DFT results

Task: estimate the DFT (PBEsol) result for a 2D slab of WTeSe (remark: doubtful).
Answer: electron affinity 4.7 eV

Q: What does DFT (PBEsol) give for MnB2 [P6/mmm, #191] (-1.5% biaxial strain in the (0001) plane)?
A: The strain normal to the (0001) plane is 1.257 %.

Task: estimate the DFT (LDA) result for BiNbBr8 [C2/m, #12] (+1.5% biaxial strain in the (001) plane).
Answer: energy relative to the unstrained cell 1.946 meV/atom and mean in-plane stress, positive in tension 0.709 GPa

Task: estimate the PET-MAD-S 1.6 (machine-learned potential) result for Nb4AsP3 [P1, #1].
Answer: volume 16 Å³ per atom

Q: What does MACE-MPA-0 (machine-learned potential) give for IrPtO4 [Pmmm, #47] (-1.5% biaxial strain in the (001) plane, other dimensions held)?
A: The energy relative to the unstrained cell is 9.365 meV/atom and the mean in-plane stress, positive in tension is -9.373 GPa.

Task: estimate the DFT (PBE) result for HfZrSiGeO8 [Imm2, #44].
Answer: hole mass (harmonic mean over directions) 1.665 m_e

Q: What does PET-MAD-S 1.6 (machine-learned potential) give for ZrHf3Si4 [Pmmm, #47] (remark: without LO-TO splitting)?
A: The highest zone-center phonon frequency is 341 cm⁻¹.

Task: estimate the PET-OMat-S (machine-learned potential) result for BaCrO2 [P4/mmm, #123] (-2% biaxial strain in the (001) plane).
Answer: volume 16 Å³ per atom